Simulation summary

SmMn₆Sn₆(20-21) surface (No. 191) by RPBE => surface energy 0.9 J m⁻²
half-Heusler MgNiSb (F-43m), (100) surface, no spin by DFT-r2SCAN => surface energy 1.2 J m⁻²
Sc₄Sb₃Te(010) surface (No. 65) by r²SCAN+rVV10 => surface energy 0.7 J m⁻²
GdFeNi₄(010) surface (No. 65) by DFT-r2SCAN => surface energy 2.1 J m⁻²